Compound & Space group & Case & Functional & Remark & Electron effective mass [m_e] \\
\hline
Cs2MoOBr5 & I4mm & - & BEEF-vdW & - & 1.75 \\
LiAgB2S4 & I-4 & applied [110]–[001] shear of +2.25% & GLLB-SC & - & 0.46 \\
ilmenite-type calcium stannate & - & - & PBEsol+D3(BJ) & - & 0.36 \\
KCuBi2O2Se2 & P-4m2 & lattice fixed to that of AgCuBi2O2Se2 & AM05 & - & 0.21 \\
BaAlCuS3 & Cmcm & - & DFT (r2SCAN) & - & 0.36 \\
PF3 (phosphorus trifluoride) & Ama2 & +1.5% (100) biaxial strain, out-of-plane dimension fixed & r²SCAN+D3(BJ) & - & 2.01 \\
BaZnO2 & P3121 & +2% uniaxial strain along [0001] & DFT (r2SCAN) & - & 0.40 \\
C4MnNS5 & C2/c & under an applied pressure of 4 GPa & DFT-LDA & doubtful & 2.55 \\